Computed values

formula & space group & case & theory & remark & result & lab value \\
\hline
LiBaSb & F-43m & - & DFT (r2SCAN) & - & density 3.81 g/cm³; energy above competing phases 205 meV/atom; cohesive energy 3.00 eV/atom & - \\
Tl$_{3}$WO$_{3}$F$_{3}$ & R3 & - & r2SCAN+rVV10 & - & volume 17.8 Å³/atom & - \\
CrB-type nickel monoboride & - & spin-unpolarized & DFT (r2SCAN) & - & bulk modulus 278 GPa & - \\
Cs$_{4}$Ni$_{3}$RhO$_{8}$ & Amm2 & - & DFT (r2SCAN) & - & volume 22.3 Å³/atom & - \\
Mn3Co3B2 & Amm2 & - & DFT (r2SCAN) & - & net moment 1.70 μB/atom & - \\
Sr$_{3}$EuO$_{4}$ & Pm$\bar{3}$m & - & DFT (r2SCAN) & - & energy of formation -2.97 eV/atom & - \\
TlTmSe$_{2}$ & R$\bar{3}$m & - & hybrid DFT (HSE06) & 4f levels left out & computed band gap 1.53 eV & - \\
ordered Cs$_{0.5}$Rb$_{0.5}$MgF$_{3}$ & Fm$\bar{3}$m & - & DFT (r2SCAN) & - & net moment 0.00 μB/atom & - \\
Na$_{2}$Cd$_{2}$O$_{3}$ & I4$_{1}$md & - & DFT (PBE) & - & energy of formation -1.17 eV/atom & - \\
CuF2 & Pbcn & - & r2SCAN+D4 & - & density 5.00 g/cm³; energy above competing phases 6 meV/atom & CuF2 (P21/c): density 4.85 g/cm³ \\
potassium thioantimonate (K$_{3}$SbS$_{4}$) & I$\bar{4}$3m & - & DFT (PBE) & - & density 2.51 g/cm³; energy above competing phases 8 meV/atom; cohesive energy 3.09 eV/atom & - \\
BaCo$_{2}$O$_{4}$ & I$\bar{4}$ & - & r2SCAN+U & - & density 4.78 g/cm³; states at Fermi level 0.09 per eV per atom & - \\